With LAK on r2SCAN geometries, we obtain for an O atom (bonded to 2 Ga and 1 Zn; 2.97 Å from the defect) at an O vacancy holding two H (charge +2; as one H on metal and a hydroxyl; the missing O was bonded to 2 In, 1 Ga and 1 Zn; nearest metals In at 2.0 Å, Zn at 2.1 Å, Ga at 2.3 Å, In at 2.8 Å and Zn at 3.2 Å) in InGaZnO4 in the amorphous phase (remark: such values missed their lab check; a learned potential made the glass) a NQCC C_Q for ¹⁷O of 3.79 MHz.